FeSO4 (Pnma) was studied in r2SCAN+U shifted to the HSE06 gap, where its refractive index at long wavelengths equals 1.70, its electronic permittivity equals 2.89, its refractive index at 589 nm equals 1.72, its birefringence at long wavelengths equals 0.013, its birefringence at 589 nm equals 0.013 and its Abbe number equals 56.
Rb2GeCl2F4 (C2/m) was studied in r2SCAN shifted to the HSE06 gap, where its refractive index at long wavelengths equals 1.54, its electronic permittivity equals 2.37, its refractive index at 589 nm equals 1.55, its birefringence at long wavelengths equals 0.078, its birefringence at 589 nm equals 0.084 and its Abbe number equals 63.
Within r2SCAN+rVV10 shifted to the HSE06 gap, RbBiMnTe3 (P21/m) is found to have a refractive index at long wavelengths of 2.91, an electronic permittivity of 8.46, a refractive index at 589 nm of 3.55, a birefringence at long wavelengths of 0.352, a birefringence at 589 nm of 0.814 and an onset of direct absorption at 1 per μm of 2.31 eV.
Within r2SCAN+rVV10 shifted to the HSE06 gap, RbBa2USe5 (Immm) is found to have a refractive index at long wavelengths of 2.38, an electronic permittivity of 5.66, a refractive index at 589 nm of 2.84, a birefringence at long wavelengths of 0.116, a birefringence at 589 nm of 0.056 and an onset of direct absorption at 1 per μm of 1.72 eV.